Calculated properties

Q: What does LDA give for tetragonal Ba<sub>2</sub>Rh (P4<sub>2</sub>/mnm)?
A: The electronic DOS in a window of about ±0.2 eV centered on the Fermi energy is 1.054 states/eV per atom.

Task: estimate the PBEsol+DMFT result for tetragonal CoNi<sub>3</sub>Cu<sub>2</sub>Al<sub>6</sub> (P4mm).
Answer: largest long-lived d-shell local moment in the paramagnetic state 0.295 μ_B and maximum equal-time d-shell moment 1.332 μ_B

Task: estimate the r2SCAN+SOC result for a (11-20) slab of trigonal Pt<sub>2</sub>ZnGe<sub>2</sub> (P-3m1) (8.6 Å slab).
Answer: work function Φ 4.56 eV

Q: What does HSEsol give for Ge<sub>Si</sub> in trigonal Ni<sub>6</sub>BSi<sub>2</sub> (P31m) (on 1 of 6 sublattice sites)?
A: The electronic DOS in a window of about ±0.4 eV centered on the Fermi energy is 0.281 states/eV per atom.

Q: What does PBEsol give for a (0001)-oriented film of Mg<sub>3</sub>La (approx. thickness 8 Å, Ca instead of the outermost La) (remark: doubtful)?
A: The electronic DOS in a window of about ±0.2 eV centered on the Fermi energy is 0.920 states/eV per atom.

Task: estimate the r²SCAN result for a neutral Se vacancy (site 1 of 3) in Pb4Sn2Se3Te3 (P1) (24-atom cell, from the pure elements) (remark: doubtful: it includes the strain energy of another functional's geometry).
Answer: defect formation enthalpy ΔH<sub>f</sub> 2.45 eV

Task: estimate the PET-OMAD-S (machine-learned potential) result for tetragonal Sn<sub>4</sub>S<sub>5</sub> (I4/m) (remark: without LO-TO splitting).
Answer: ω<sub>max</sub>(Γ) 212 cm^-1

Q: What does PBEsol give for RuPdP (F-43m)?
A: The electronic DOS in a window of about ±0.4 eV centered on the Fermi energy is 0.435 states/eV per atom.

Q: What does mTASK give for orthorhombic GaAl<sub>2</sub>As<sub>3</sub> (Pmn2<sub>1</sub>)?
A: The computed smallest valence-to-conduction band gap at the same k-point is 2.575 eV.

Q: What does PET-OMat-S (machine-learned potential) give for the (100) surface of U2Co2Sn (P4/mbm) (7.2 Å film)?
A: The surface formation energy is 1.43 J/m².

Q: What does vdW-DF2 give for Cl<sub>i</sub>[0] in orthorhombic Rb<sub>2</sub>PdF<sub>2</sub>Cl<sub>2</sub> (Cmmm) (28-atom supercell)?
A: The total spin moment m<sub>s</sub> of the cell is 1 μ_B and the highest spin moment of any atom is 0.271 μ_B.

Q: What does r2SCAN+SOC give for a (101) slab of tetragonal HfTa<sub>2</sub>Al<sub>2</sub> (P4/mbm) (10.8 Å slab)?
A: The work function Φ is 3.89 eV.

Q: What does mBEEF give for Au<sub>Co</sub> in tetragonal CoNi<sub>3</sub>Al<sub>4</sub> (P4/mmm) (on 1 of 8 sublattice sites) (remark: doubtful: it includes the strain energy of another functional's geometry)?
A: The substitution energy E<sub>sub</sub> is 0.79 eV.

Task: estimate the r2SCAN+D3(BJ) result for Hf substituting for Sb (3-fold site) in stibnite Sb2S3 (Pnma) (1 in 16).
Answer: unit cell dimension a 11.19 Å, cell parameter along the b axis 3.919 Å, lattice constant c 10.88 Å, mean dopant–neighbour distance over the 3 closest atoms 2.593 Å and relative change in volume per atom -2.944 %

Task: estimate the HSE06 result for Sr<sub>Te</sub>[0] in orthorhombic SrGa<sub>2</sub>Se<sub>2</sub>Te<sub>2</sub> (Cccm) (28-atom supercell).
Answer: computed gap between the highest occupied and lowest unoccupied levels 0.631 eV

Task: estimate the PBEsol result for orthorhombic Sr<sub>2</sub>Mn<sub>4</sub>Si<sub>3</sub>Ge (Amm2).
Answer: E<sub>mix</sub> (ref. SrMn<sub>2</sub>Ge<sub>2</sub> and SrMn<sub>2</sub>Si<sub>2</sub>, both I4/mmm) -0.943 meV per atom, VRH Poisson's ratio 0.204, longitudinal wave speed c<sub>L</sub> in a polycrystal 5.505 km/s, polycrystalline transverse sound velocity 3.356 km/s and Debye temperature derived from elastic moduli 427.2 K

Q: What does PBEsol give for As<sub>Se</sub> (site 1 of 3) in tetragonal Mg<sub>2</sub>Cd<sub>3</sub>Se<sub>5</sub> (I-4m2) (on 1 of 25 sublattice sites)?
A: The substitution energy E<sub>sub</sub> is 2.23 eV.

Q: What does r²SCAN give for Ru<sub>Ir</sub> in orthorhombic TiIr<sub>2</sub>Al<sub>8</sub> (Immm) (on 1 of 6 sublattice sites)?
A: The substitution energy E<sub>sub</sub> is 0.89 eV.

Task: estimate the SevenNet-l3i5 (machine-learned potential) result for In substituting for Mg in MgSc3Au2 (Pmc21) (1 in 4).
Answer: substitution energy E<sub>sub</sub> -0.28 eV

Task: estimate the HSE06 result for Ni<sub>Ag</sub> in tetragonal AgCuCdGeSe<sub>4</sub> (I-4) (on 1 of 4 sublattice sites) (remark: doubtful: it includes the strain energy of another functional's geometry).
Answer: substitution energy E<sub>sub</sub> -0.16 eV

Task: estimate the SOGGA result for Sn<sub>i</sub>[0] in tetragonal Ba<sub>2</sub>Mg<sub>4</sub>Sn<sub>3</sub>Ge (P-4m2) (vs. pure elements, 30 atoms/cell) (remark: doubtful: it includes the strain energy of another functional's geometry).
Answer: defect formation enthalpy ΔH<sub>f</sub> 1.20 eV

Q: What does r²SCAN give for O<sub>i</sub>[0] in rhombohedral HfZr<sub>3</sub>NbN<sub>5</sub> (R3m) (30-atom supercell)?
A: The maximum change in position of a host atom is 0.400 Å.

Q: What does HSE06 give for Cs2Rb2Cd4Sb3As (I4mm)?
A: The E<sub>form</sub> is -0.47 eV per atom.

Q: What does HSE06 give for a (100) slab of tetragonal Fr<sub>2</sub>AgAuCl<sub>6</sub> (I4/mmm) (7.2 Å slab)?
A: The ionization energy is 7.14 eV.